Calculated properties

Q: What does RPBE give for atomic F adsorbed on bare ZrN(100) (coverage 0.73 per nm²) (remark: the program warned about an electronic state)?
A: The shortest bond from adsorbate F to surface Zr is 1.99 Å.

Task: estimate the r2SCAN+rVV10 result for XeF2 adsorbed at the fluorinated (-111) face of monoclinic ZrO2, 18.0 F per square nanometre (molecularly adsorbed at 0.75 per nm²) (remark: the surface is metastable, as it has a lower form; a bond of the surface opens).
Answer: shortest bond from adsorbate F to surface Zr 2.23 Å and largest change in Xe-F bond length on adsorption 0.128 Å